First-principles data

K<sub>4</sub>AuBr<sub>2</sub>Cl (P2/m, No. 10) / PBEsol / electron effective mass m*: 0.67 m_e
InGa<sub>6</sub>As<sub>5</sub>Sb<sub>2</sub> (Imm2, No. 44), ε<sub>biax</sub> = -1% in the (001) plane / HSEsol / computed min. direct gap: 0.601 eV / E<sub>strain</sub>: 1.748 meV/atom / mean in-plane stress (negative in compression): -1.153 GPa
wolframite-type MgMoO4 (P2/c), at 2 GPa / r²SCAN / a-axis length: 4.668 Å / unit-cell edge length b: 5.669 Å / c: 4.867 Å / density ρ: 4.750 g/cm^3 / average nearest-neighbour interatomic distance: 1.851 Å / shortest bond length from Mo to its first coordination sphere: 1.775 Å
RbCdPO4 (I-4) / HSE06 / computed VBM–CBM gap: 5.0 eV